cobalt nickel silicide (CoNi3Si8) in Pm-3m, #221, biaxially strained by +1% in the (001) plane by SevenNet-0 (machine-learned potential) → volume 13.3 Å³/atom
LiAgB2Si2 in P-3m1, #164, under an applied pressure of 6 GPa by WC → volume 12.4 Å³/atom